RhMgH (P4/mmm) by r2SCAN+rVV10 => hyperbolic bandwidth 0.00 eV, C* (CIE L*C*h) 5, lightness L* 80, a* -2, b* value 5, smallest principal plasma frequency ħω_p 3.88 eV
Ba2Pt3 (Cmce) by r2SCAN+rVV10 => hyperbolic bandwidth 0.00 eV, C* (CIE L*C*h) 2, lightness L* 72, a* -2, b* value 0.00, smallest principal plasma frequency ħω_p 1.47 eV
Ti3ZrC2F4 (Pm) by r2SCAN+rVV10 => hyperbolic bandwidth 1.69 eV, C* (CIE L*C*h) 15, lightness L* 68, a* 4, b* value 14, smallest principal plasma frequency ħω_p 0.27 eV
Bi2TlLi2 (I4mm) by r2SCAN+rVV10 => hyperbolic bandwidth 0.68 eV, C* (CIE L*C*h) 5, lightness L* 88, a* -1, b* value 5, smallest principal plasma frequency ħω_p 1.87 eV
Sr3Cd2 (P4/mbm) by r²SCAN => hyperbolic bandwidth 0.00 eV, C* (CIE L*C*h) 1, lightness L* 89, a* -1, b* value 0.00, smallest principal plasma frequency ħω_p 2.95 eV
YTe2 (P4/nmm) by r²SCAN => hyperbolic bandwidth 1.21 eV, C* (CIE L*C*h) 14, lightness L* 59, a* 7, b* value -12, smallest principal plasma frequency ħω_p 0.25 eV
ThZn2 (P6/mmm) by r²SCAN => hyperbolic bandwidth 0.00 eV, C* (CIE L*C*h) 2, lightness L* 87, a* -2, b* value 2, smallest principal plasma frequency ħω_p 4.38 eV
Tl2Pd2Sr (I4/mmm) by r²SCAN => hyperbolic bandwidth 0.00 eV, C* (CIE L*C*h) 25, lightness L* 84, a* -5, b* value 25, smallest principal plasma frequency ħω_p 4.41 eV
Zr3AlC2 MAX phase (P63/mmc) by r²SCAN => hyperbolic bandwidth 0.00 eV, C* (CIE L*C*h) 1, lightness L* 73, a* -1, b* value 0.00, smallest principal plasma frequency ħω_p 1.73 eV
Td-molybdenum ditelluride by r2SCAN+rVV10 => hyperbolic bandwidth 0.00 eV, C* (CIE L*C*h) 3, lightness L* 71, a* -1, b* value -3, α_sol (flat surface) 59 %
TlTh3C (Pm-3m) by r²SCAN => hyperbolic bandwidth 0.00 eV, C* (CIE L*C*h) 4, lightness L* 80, a* 4, b* value 2, smallest principal plasma frequency ħω_p 4.23 eV
InCdMg (P4mm) by r²SCAN => hyperbolic bandwidth 0.00 eV, C* (CIE L*C*h) 1, lightness L* 96, a* 0.00, b* value 1, smallest principal plasma frequency ħω_p 7.10 eV
YTe2S (Cmcm) by r2SCAN+rVV10 => hyperbolic bandwidth 2.23 eV, C* (CIE L*C*h) 15, lightness L* 81, a* 8, b* value 13, smallest principal plasma frequency ħω_p 0.30 eV
Ni6Ga2B (Fm-3m) by r²SCAN => hyperbolic bandwidth 0.00 eV, C* (CIE L*C*h) 16, lightness L* 81, a* -1, b* value 16, smallest principal plasma frequency ħω_p 3.59 eV
Zr2CuCa3N4 (R3m) by r2SCAN+rVV10 => hyperbolic bandwidth 0.21 eV, C* (CIE L*C*h) 9, lightness L* 55, a* -6, b* value -7, smallest principal plasma frequency ħω_p 1.45 eV
CdPd2Sr2 (Immm) by r²SCAN => hyperbolic bandwidth 0.00 eV, C* (CIE L*C*h) 9, lightness L* 75, a* -6, b* value 7, smallest principal plasma frequency ħω_p 3.92 eV